DFT results

| crystal | symmetry | system | theory | remark | result |
|---|---|---|---|---|---|
| product complex of the gas-phase protolysis Ru(MeCp)2 + N2H4 → Ru(NH2NH)(MeCp) + MeCpH | - | singlet; MeCpH: 1-methylcyclopentadiene | ωB97X-D3(BJ) | - | S − S(separated reactants) at 298 K and 1 bar -165.6 J/(mol K); Hirshfeld partial charge summed over the first reactant's atoms 0.02 e |
| complexation equilibrium [In(C5H7O2)(H2O)4]²⁺ + C5H7O2⁻ ⇌ [In(C5H7O2)2(H2O)2]⁺ + 2 H2O in water | - | ligand, in any protonation state: acetylacetonate | PBE0-D3(BJ)/SMD//B3LYP-D4 with 12 explicit outer waters | the same calculation in ωB97M-V/SMD missed its lab check; the method's mean absolute error on like measurements is 3.3 log units | log₁₀ K_bind (25 °C) 6.8 |
| α-quartz SiO2 | P3221 | C on O's site next to interstitial Na, charge 0, spin 1/2, about C1 symmetry, nucleus: Na with 4 O at 2.07 to 2.34 Å, part of the defect, 4.84 Å from the atom with the most spin | DFT-HSE06 | - | e²qQ/h for ²³Na -7.16 MHz; quadrupolar asymmetry parameter η_Q 0.71; Voronoi spin population of the atom 0.000 electrons |
| Si3H8(a) → SiH3SiHSiH3(a) + H(a) on Si-terminated t-MoSi2(112) predosed to a coverage of 8.1 Cl atoms/nm² | - | A = 1.24 nm² | optB88-vdW//rev-vdW-DF2 | the same calculation in rev-vdW-DF2 missed its lab check on clean surfaces' barriers; the layer has a lower arrangement that the search missed; the surface itself rearranges; the layer rearranges into a higher form than its reference, and a lower one may exist; may include a further rebuilding of the surface | energy of the activated complex relative to the reactant in the gas phase 1.34 eV; TS energy shift, covered minus clean surface, gas-referenced 1.53 eV |
| amorphous ZrF4 | - | reaction Zr* + F* + SiI4(g) → ZrI* + SiFI3(g) at a top Zr atom (originally bonded to 6 F), 1.39 nm² cell | r²SCAN+rVV10 | not checked against measurements; one site of one small amorphous model | ΔE_rxn for the ligand-uptake step -0.20 eV |
| the reaction HCl* → Cl* + H* on Ru/Si-terminated CsCl-type RuSi(110) precovered with 6.2 P per nm² | - | 0.97 nm² cell | r²SCAN+rVV10//rev-vdW-DF2 | not checked against measurements; the surface itself rearranges | ΔE of reaction with adsorbates at infinite separation -0.41 eV |
| cubic Y2O3 | Ia-3 | aluminum–vacancy defect pair (Al_Y–V_O), charge -1, spin 1/2, on the Y site with 6 O at a mean 2.28 Å, about C1 symmetry, nucleus: O with 4 Y at 2.25 to 2.34 Å, 4.35 Å from the atom with the most spin | DFT-HSE06 | - | isotropic ¹⁷O HFCC -7.03 MHz; ¹⁷O anisotropic hfi parameter (A∥ − a)/2 -1.35 MHz; nuclear quadrupole coupling constant of ¹⁷O -0.83 MHz; quadrupolar asymmetry parameter η_Q 0.56; Voronoi spin population of the atom 0.027 electrons; net s-electron spin within the atom's projector augmented-wave sphere 0.001 electrons |
| 4H-SiC | P63mc | silicon-site ruthenium (Ru_Si), 4H polytype, charge +1, spin 1/2, on the hexagonal site of Si, about C1 symmetry, nucleus: Si with 4 C at 1.87 to 1.92 Å, 3.1 Å from the atom with the most spin | DFT-HSE06 | sensitive to the k-mesh; the isotropic part lacks core polarization | ²⁹Si principal hyperfine coupling constant (smallest in magnitude) -27.3 MHz; ²⁹Si hyperfine parameter A_2 (principal values ordered by magnitude) -27.5 MHz; largest-magnitude principal component of A(²⁹Si) -39.4 MHz |
| hydroxylated (010) surface of β-Ga2O3, with terminal and bridging OH at 5.8 and 5.8 nm⁻² respectively | - | etch step *Ga + *OH + HF(g) + H2O(g) → *Ga-F + H2O(g) + H2O(g) (HF turning OH into H2O, with H2O as the proton's relay), in-plane cell area of 1.37 nm² | r²SCAN+rVV10 | the saddle covers only a later part of the step | outward dipole moment of the cell at the TS relative to the unreacted surface -0.11 e Å |
| F_i at the Σ3 (111)[1-10] STGB in CsCl-type NiAl | - | most stable interstitial site that displaces no host atom, one solute atom per 0.57 nm² | DFT-r2SCAN | not checked against measurements | segregation energy relative to an interstitial site in bulk NiAl (negative = favourable) -1.43 eV |
| C | Fd-3m | Ir on C's site, net spin 0 μB at charge +1 and 1 μB at charge 0 | DD-r²SCAN | such values missed their lab check | emission FWHM at 0 K for electron capture in charge state +1 0.20 eV; photoluminescence linewidth at 0 K for recombination of a valence-band hole with the defect in charge state 0 0.24 eV |
| cubic BAs | - | hydrogen interstitial (H_i), total magnetic moment 0 μB for q = +1 and 1 μB for q = 0 | HISS | such values missed their lab check | relaxation energy in charge state +1, from the equilibrium geometry of charge state 0 0.25 eV; S_HR in charge state +1, from the geometry of charge state 0 8.3; effective vibrational energy ħΩ of the charge +1 state along the +1/0 configuration coordinate 30 meV; relaxation energy in charge state 0, from the equilibrium geometry of charge state +1 0.32 eV; S_HR in charge state 0, from the geometry of charge state +1 10; effective vibrational energy ħΩ of the charge 0 state along the +1/0 configuration coordinate 31 meV |
| acetylacetonate release Ir(C2H4)(acac)* → Ir(C2H4)* + acac* on iridium (100) | - | acac: acetylacetonate | harmonic transition-state theory on r²SCAN+rVV10//rev-vdW-DF2 | the same calculation in rev-vdW-DF2 missed its lab check on barriers; the saddle is mainly another motion than the bond's breaking | log10(k_1/s⁻¹), forward step, T = 200 °C 9.8; log10(k_1/s⁻¹), forward step, T = 300 °C 10.3; log10(k_1/s⁻¹), forward step, T = 400 °C 10.7; lg(k_rev/s⁻¹) at 300 °C, site-normalised, unit coverages 8.9 |
| solid La(C13H28N3)3 (C13H28N3 has SMILES CC(C)N=C([N-]C(C)C)N(C(C)C)C(C)C) | - | molecular crystal, space group P21/c, Z = 4 in the primitive cell, hypothetical structure based on the Ce analogue | rev-vdW-DF2 | this method missed its lab check on differences between like compounds; this functional's sublimation energies depend on the pseudopotentials | energy of sublimation in the static-lattice approximation 184.6 kJ mol⁻¹; approximate solid-to-gas enthalpy change at 298 K (static energy change − 2RT) 179.6 kJ mol⁻¹; energy required to separate the crystal into isolated molecules frozen at their crystal geometry 195.4 kJ mol⁻¹; monomer relaxation energy E(optimized) − E(crystal geometry) -10.8 kJ mol⁻¹ |
| BN | F-43m | S on N's site next to a vacancy of B, charge -2, atom: S with 3 B at 1.79 Å, part of the defect | PBEsol ΔSCF on r²SCAN geometries | such values missed their lab check, which had only other elements | S 2p binding energy minus that of sulfur substituting for nitrogen in charge state +1 -3.80 eV |
| Hf0.5Zr0.5O2 (polar orthorhombic Pca2₁) doped with Ba on 3.12% of the cation sublattice and charge-balanced by vacancies on 1.56% of O sites | - | biaxially strained (+2%) (001) film, single Zr16Hf15BaO63 SQS, coherent polarization reversal by exchange of the polar and nonpolar spacer layers | DFT-r2SCAN | not checked against measurements | barrier height for polarization switching 16.1 meV per formula unit; total energy change on polarization reversal with the dopant configuration frozen 14.7 meV per formula unit; P_s = ΔP/2 along the c axis 38.2 μC/cm² |
| Br loss from SiHBr2* to give SiHBr* and Br* on the Si-terminated (210) facet of HfSi (axis convention b < c < a) | - | - | harmonic transition-state theory on r²SCAN+rVV10//rev-vdW-DF2 | the same calculation in rev-vdW-DF2 missed its lab check on barriers | log10(k_1/s⁻¹), forward step, T = 200 °C 11.7; log10(k_1/s⁻¹), forward step, T = 300 °C 11.9; log10(k_1/s⁻¹), forward step, T = 400 °C 12.0; lg(k_rev/s⁻¹) at 300 °C, site-normalised, unit coverages 9.2 |
| monoclinic ZrO2 | P21/c | Ag on Zr's site, charge +2, spin 1/2, about C1 symmetry, nucleus: O with 1 Ag at 2.02 Å and 2 Zr at 2.18 to 2.26 Å, 2.63 Å from the atom with the most spin | r²SCAN on HSE06 geometries | a lower, rearranged state exists | nuclear quadrupole coupling constant of ¹⁷O -10.7 MHz; Voronoi spin population of the atom 0.061 electrons |
| Si(110), with one H on each top Si atom, then modified (added HCl: 2.4 per nm²) | - | recoil ejection of H from the surface, kick along the outward normal to the H atom, which has 1 H-Si bond to the surface and is outermost, 1.25 nm² cell at 0 K, one trajectory after a recoil of 4.033 eV | r²SCAN molecular dynamics | - | vertical rise Δz of H at 2.03 fs 0.53 Å; vertical rise Δz of H at 4.58 fs 1.05 Å; vertical rise Δz of H at 8.29 fs 1.55 Å; vertical rise Δz of H at 13.4 fs 2.02 Å |
| a-InZnO (In:Zn = 1:2) | - | metal with a share of the trapped electrons at interstitial H (charge -1; with two electrons trapped on metals) | r²SCAN ΔSCF | not checked against measurements; a learned potential made the glass; without the cell's charged background, about 0.2 eV higher per unit of positive charge; most sites may ionize in a larger cell; most sites include a lasting rearrangement of the glass; most sites are probably less stable than at charge +1 | Zn 2p binding energy minus its mean value in the defect-free film (averaged over 16 Zn sites) -0.04 eV; Zn 2p binding energy minus its mean value in the defect-free film (minimum over 16 Zn sites) -0.77 eV; E_b(Zn 2p, highest of 16 Zn sites) − E_b(Zn 2p, defect-free film mean) 0.52 eV |
| ordered Hf0.5Zr0.5O2 | Pc | magnesium–titanium defect pair (Mg_Hf–Ti_Hf), polar orthorhombic phase, Hf and Zr in alternate (001) planes, charge -1, spin 1/2, about C1 symmetry, nucleus: O with 1 Mg at 2.10 Å, 1 Hf at 2.28 Å and 1 Zr at 2.29 Å, with the most spin | DFT-HSE06 | this charge is never the stable one | ¹⁷O A-tensor eigenvalue of smallest magnitude 79.9 MHz; ¹⁷O principal hyperfine coupling constant (middle by magnitude) 81.2 MHz; largest-magnitude principal value of the ¹⁷O hyperfine tensor -304 MHz; core spin-polarisation contribution to A_iso(¹⁷O) 109 MHz |
| am-Al2O3 with 7.2 F per nm² of surface | - | ligand transfer F* + GaCl3 → Cl* + GaFCl2, which hands Cl to a top Al atom (originally bonded to 2 O and 2 F), cell area 1.11 nm² | transition-state theory on ωB97M-V//r²SCAN+rVV10 | r2SCAN+rVV10 missed its lab check on barriers; a higher saddle may lie on the way; a lower path may exist; one patch of a glass that a learned potential made; the products lie above the transition state; the surface is metastable, as it has a lower form | log10 r (r in s⁻¹ per free site) from the gas phase at 1 Torr, 350 °C 3.5; log10 of the surface reaction rate constant in s⁻¹ at 150 °C, from the adsorbed state 0.2; log10 of the surface reaction rate constant in s⁻¹ at 250 °C, from the adsorbed state 2.6; log10 of the surface reaction rate constant in s⁻¹ at 350 °C, from the adsorbed state 4.2 |
| hexagonal wurtzite Al0.75Sc0.25N with 8.33% anion-site As doping | - | zero stress, single Al36Sc12N44As4 SQS, homogeneous polarization switching via the nonpolar h-BN-like phase | r²SCAN+rVV10 | this method missed its lab check; real films switch at far lower fields | intrinsic switching field from the maximum slope of the energy path, forward 25.3 MV/cm; ideal coercive field from the steepest point of the switching energy profile, backward 23.6 MV/cm |
| fluorinated monoclinic HfO2(001), with 7.6 bridging F per nm² | - | surface Hf atom (bonded to 4 O and 2 F, and to F of the adsorbate; 1.0 Å below the adsorbate-free surface's top heavy atom) beside reacted ClF3 (split into ClF2 (on O) and F (on Hf)), coverage 0.95 per nm² | r²SCAN ΔSCF on r²SCAN+rVV10 geometries | its lab check passed, but had no case like this; one of several forms of this termination; the surface is metastable, as it has a lower form; other products may be lower; less sure for a transition metal in a compound | Hf 4f7/2 core-level shift with respect to the substrate line 0.39 eV; initial-state contribution to the substrate-referenced hafnium 4f7/2 binding-energy shift 0.04 eV; Hf 4f7/2 final-state shift vs. the substrate line 0.35 eV |
| the reaction Ni(PF3)4(g) → Ni(s) + 4 PF3(g) | - | - | optB88-vdW//rev-vdW-DF2 | this method missed its lab check, putting depositions too far uphill | reaction Gibbs energy at 200 °C with all gaseous species at partial pressures of 1 bar -0.67 eV; reaction Gibbs energy at 300 °C with all gaseous species at partial pressures of 1 bar -1.15 eV; reaction Gibbs energy at 400 °C with all gaseous species at partial pressures of 1 bar -1.62 eV |
| the reaction Mo(C6H6)2* → Mo(cyclo[CCHCHCHCHCH])(C6H6)* + H* on Mo(110) precovered with 9.1 CO per nm² | - | 1.75 nm² cell | optB88-vdW//rev-vdW-DF2 | the same calculation in rev-vdW-DF2 missed its lab check on clean surfaces' barriers; the barrier may be too low, as DFT didn't follow the whole path; any barrier to entering the layer is left out; DFT didn't follow the whole path | energy of the activated complex relative to the reactant in the gas phase -1.44 eV |
| Ru(chd)(CO)3 adsorbed on Ru(0001) precovered with 3.8 CO per nm² | - | 1.59 nm² cell, chd: 1,3-cyclohexadiene | rev-vdW-DF2 | this method missed its lab check on clean surfaces | E_ads (negative if bound) -3.77 eV; ΔE_ads relative to the clean surface (positive = weaker adsorption) -0.04 eV |
| Co_5 cluster on TiN(111) with NH at 100% of the next-layer N sites | - | lowest-energy structure found, unreacted with the surface | RPBE | the same calculation in r2SCAN+rVV10 missed its lab check; the intact adatom is only metastable; rests on an intact structure that is metastable against reacting with the surface; an idealized termination | −E_form per atom of the adsorbed cluster, relative to isolated adatoms (positive = stable) 0.19 eV; E_detach (one atom to an isolated adatom) -0.80 eV |
| C migration along the fcc Ag Σ11 (113)[1-10] symmetric tilt GB | - | - | DFT-PBEsol | the same calculation in r2SCAN missed its lab check | Q along [1-10] (formation + migration) 0.87 eV; Q along [33-2] (formation + migration) 1.07 eV; activation energy difference relative to bulk diffusion, along the easiest direction -0.07 eV; segregation-corrected activation energy difference, Q_gb + E_seg − Q_bulk (easiest direction) -0.48 eV |
| a-InGaZnO (In:Ga:Zn = 1:3:6) | - | O atom (bonded to 4 Zn; 2.58 Å from the defect) at an O vacancy holding one H (charge -1; as H on metal; the missing O was bonded to 1 Ga and 3 Zn; nearest metals Zn at 1.5 Å, Ga at 1.7 Å, Zn at 2.0 Å, Zn at 2.3 Å and Ga at 3.4 Å) | HSE06 on r²SCAN geometries | such values missed their lab check; a learned potential made the glass; metals trap two of the electrons, and in HSE06 such forms are almost never as stable as charge +1; the sign means little, as η is near 1 | oxygen-17 quadrupolar coupling C_Q 2.54 MHz |
| NbAl3 | I4/mmm | niobium-site cadmium (Cd_Nb), chemical-potential range limited by precipitation of the pure elements or by vacancies forming spontaneously, without other compounds as competing phases | DFT-r2SCAN | not checked against measurements | Cd impurity formation energy in the Nb-rich limit, referenced to bulk Cd 3.75 eV; Cd impurity formation energy in the Al-rich limit, referenced to bulk Cd 1.82 eV |
| a-InGaZnO (In:Ga:Zn = 4:1:1) | - | O atom (of a hydroxyl; neighbours In at 2.16 Å (which has 6 O), In at 2.23 Å (5 O), In at 2.51 Å (6 O); H at 0.988 Å; 0.99 Å from the defect) at interstitial H (charge +1; as a hydroxyl; nearest metals Ga at 2.6 Å, In at 2.6 Å, In at 2.8 Å, In at 3.0 Å and In at 3.3 Å), 1 eV smearing, energy calibration from the experimental ZnO peak position | r²SCAN with half a core hole | such values missed their lab check; a learned potential made the glass; the structure isn't a minimum in HSE06; includes a lasting rearrangement of the glass | X-ray absorption onset E_onset at the O K edge (0.25 Mb criterion) 532.92 eV; normalized first moment of the O K-edge XAS spectrum over 528–548 eV 539.83 eV; O K-edge XANES peak energy (peak 1 of 2) 534.8 eV; energy of the 2nd of 2 maxima in the oxygen K-edge X-ray absorption spectrum 539.8 eV |